GLLB-SC gives Ge₂SeTe (P2₁/m, No. 11) an electron effective mass of 0.25 m₀.
DFT (PBE) predicts that ScGa2AlO6 (R3) has an electron effective mass of 0.36 m₀.
r2SCAN meta-GGA predicts that Ga₄Al₂SbAs₅ (Cm, No. 8) has an electron effective mass of 0.07 m₀.
DFT (PBEsol) gives cadmium metastannate (CdSnO₃) (C2/m, No. 12) an electron effective mass of 0.20 m₀.